First-principles data

[DFT-HSE06] monoclinic KPuO(PO4) (#15): theoretical band gap = 2.70 eV